Calculated properties

## oxygen vacancy near the interface between Al2O3 and As-terminated In0.5Ga0.5As(001), 1.8 Å into the amorphous Al2O3 from interface 1, the upper As-terminated (001) face of In0.5Ga0.5As against Al2O3, total charge 0, reaction: the O vacancy + H2 → 2 H on its cations
r²SCAN+rVV10 results
remark: one path at one site in one model; not checked against measurements
energy of the initial state relative to the neutral site alone and H2 in the gas: 0.56 eV
energy of the transition state relative to the neutral site alone and H2 in the gas: 0.69 eV
energy of the final state relative to the neutral site alone and H2 in the gas: -1.18 eV

## titanium (Ti) (P6_3/mmc), freestanding NW (wire axis ∥ [10-10], D = 0.59 nm), 8 atoms per repeat, 300 K, current along the wire
PBEsol on rescaled r²SCAN geometries results
remark: not checked against measurements; partly reconstructed from the ideal cut
ballistic conductance: 1.69 G₀
ballistic conductance per cross-sectional area: 0.492 ×10¹⁵ S/m²
ratio to the bulk's ballistic conductance per area: 0.781
ratio to the bulk's conductivity (at the same constant relaxation time): 0.418
share of the ballistic conductance in the majority spin channel: 61 %

## InAlP2 (P-4m2) containing 1.4×10²¹ Ge atoms/cm³ in place of 12.5% of the In atoms, ordered alloy, periodic array of neutral dopants, at the undoped r2SCAN lattice, no spin-orbit coupling
DFT (r2SCAN) results
remark: not checked against measurements
calculated change in the band gap on doping (between the host-like band edges): -0.043 eV

## pristine (-111) facet of m-ZrO2, Mo atom (bonded to O and 4 Cl, and to O of the surface) of intact adsorbed MoOCl4, coverage 0.75 per nm²
r²SCAN ΔSCF on r²SCAN+rVV10 geometries results
remark: its lab check passed, but had no case like this; partly dissociated, with a bond stretched by over 18%; its calibration, in a metal, may not carry over; less sure, as electrons probably drifted into a level that the hole pulls down; functionals disagree widely; less sure for a transition metal in a compound
core-level Mo 3d5/2 binding energy (from the vacuum level of the adsorbate-free surface, calibrated to one measured line): 237.74 eV

## amorphous multicomponent oxide with In, Ga and Zn cations in a mole ratio of 2:1:3, O atom (of those within 4 Å) whose 1s level changes most at interstitial H (charge -1)
LAK ΔSCF on r²SCAN geometries results
remark: not checked against measurements; a learned potential made the glass; some sites aren't minima in HSE06; some sites include a lasting rearrangement of the glass; most sites probably have a lower form
scatter (1σ) of the core-level O 1s binding-energy shift (over 28 sites): 0.41 eV

## hydroxylated m-HfO2(-111) (2.3 terminal + 2.3 bridging OH nm⁻²), one impact of a neutral 50 eV Ar atom, incident along the normal, aimed at a point 0.1 Å from the highest Hf atom, on a line that passes 1.78 Å from O 0.7 Å below the top and 0.10 Å from Hf 1.7 Å below the top, slab at 0 K, depths below the host's highest atom, negative above it
r²SCAN molecular dynamics results
remark: the pseudopotentials make the closest collision's repulsion too high; the total energy wasn't well conserved; one trajectory, not a mean
kinetic energy of the projectile (at 26.7 fs): 12.12 eV
kinetic energy of the projectile (at 34.1 fs): 20.90 eV
kinetic energy of the projectile (at 40.5 fs): 21.23 eV
kinetic energy of the projectile (at 46.9 fs): 21.28 eV

## La2Si2O7 glass, reaction La-O + H2 → La-H + H-O of one molecule with one La-O bond, at one 2.36 Å bond picked for a low transition state and for a low product, with the attacked La bonded to 7 O, and the leaving O to 3 La at angles of 109° and 110° to the bond
r²SCAN+rVV10 results
remark: a learned potential made the glass; other bonds change too; the attacked bond doesn't fully break
zero-point correction to the reaction energy (from the free gas and the empty glass): 0.17 eV

## bulk LaF3 crystal (P-3c1), etch reaction LaF3(s) + Htfac(g) → LaF2(tfac)(g) + HF(g) (tfac = trifluoroacetylacetonate)
rev-vdW-DF2//r²SCAN+rVV10 results
remark: only r2SCAN+rVV10 has a lab check's verdict
overall reaction energy per atom removed: 3.58 eV

## Pt/a-HfO2/Pt junction with (111)-oriented electrodes, O atom (bonded to 3 Hf at 2.00 to 2.15 Å; 2.8 Å from the defect's centre; 3.1 Å into the amorphous HfO2 from the electrode's outer plane) at interstitial N (0.9 Å outside the electrode's outer plane) in a stack
LAK ΔSCF on r²SCAN geometries results
remark: atoms' shifts narrowly missed their lab check; one small model of the interface; the stack has a lower, rebuilt form
core-level O 1s binding-energy shift (relative to the same atom without the defect): -0.02 eV

## Mo3Al (Pm-3n), Zn diffusion via vacancies, on Mo's site, paired with a vacancy of Mo
RPBE on r²SCAN geometries results
remark: not checked against measurements
solute-vacancy binding energy (positive if they attract): 0.86 eV

## CoCp(CO)2 adsorbed on Si-terminated CoSi2(111) precovered with 5.4 CH3 per nm², 1.49 nm² cell
rev-vdW-DF2 results
remark: the surface itself rearranges
net Bader charge on the adsorbate: -1.41 e
work function change on adsorption: -0.23 eV
highest harmonic wavenumber of the adsorbate: 3143 cm-1

## additional F atom in a-Ta50N32O18, in one cell, at the highest saddle of the easiest endless path, with nearby atoms O 2.14, Ta 2.20, O 2.33, O 2.34, Ta 2.35, Ta 2.41 Å away, without zero-point energy
DFT (r2SCAN) results
remark: not checked against measurements; a site's energy may be too low, if the glass itself settled; a cell of the glass isn't fully settled; the settled glass's own saddles weren't calculated, which makes the barrier unsure; a most stable site has a host atom moved to another place, and a lower one may have been missed; for H in metallic glasses such barriers are mostly above the measured ones; a learned potential made the glass
activation energy of diffusion: 3.72 eV

## OH-terminated α-cristobalite SiO2(101) with 4.9 single Si-OH groups per nm², band of the O-H stretch of weakly hydrogen-bonded OH bonded to Si (the lower in wavenumber of 2 such; 2 modes per cell) at the reacting site before the step O-H* + SiMe2(NMe2)2 → O-SiMe(NMe2)2* + CH4, 1.6 nm² cell
r²SCAN+rVV10 results
remark: not checked against measurements
infrared intensity (per cell, field normal to the surface): 35 km/mol

## hydrogen-covered germanium (001) 2×1 surface, reaction Ge2H6(g) + H* → GeH3* + GeH4(g) (exchange with a surface group; the molecule's Ge atom gives one of its own H atoms to the leaving group, and takes the surface's) at a surface Sn atom next to Ge, 2.56 nm² cell
transition-state theory on RPBE//r²SCAN+rVV10 results
remark: not checked against measurements; a lower path may exist
log10 of the rate of crossing the barrier in s⁻¹ (from the gas at 1 Torr, per free site, 300 °C): -11.1
log10 of the rate of crossing the barrier in s⁻¹ (from the gas at 1 Torr, per free site, 400 °C): -9.0
log10 of the rate of crossing the barrier in s⁻¹ (from the gas at 1 Torr, per free site, 500 °C): -7.4

## reaction Al(CH3)3* → Al(CH3)2* + CH3* on Al-terminated γ-TiAl(110) precovered with 8.8 CH3 per nm², 1.37 nm² cell
r²SCAN+rVV10//rev-vdW-DF2 results
remark: the same calculation in rev-vdW-DF2 missed its lab check on clean surfaces' barriers; the layer has a lower arrangement that the search missed; the saddle has no imaginary mode on a rigid slab; the surface itself rearranges; the layer rearranges into a higher form than its reference, and a lower one may exist; the search may have missed a lower arrangement of the layer; may include a further rebuilding of the surface; the layer is metastable; the slab's lower magnetic state isn't used; it binds differently on the clean surface
energy of the transition state less that on the clean surface, both relative to the gas: 2.17 eV

## the aqueous oxidation of the Ge-Ge bond of GeH(GeH3)(SiH3)-GeH3 (a cluster model of SiGe) by H2O2, 3 further explicit waters, etchant at 1 mol/L, one-step oxidation
LC-ωPBE-D3(BJ)/SMD//B3LYP-D4 results
remark: this method missed its lab check; ωB97M-V's barriers for Ge and SiGe are far above those from measured etch rates
log10 of the Eyring rate per bond in s⁻¹ (25 °C, 1 mol/L of etchant): -21.8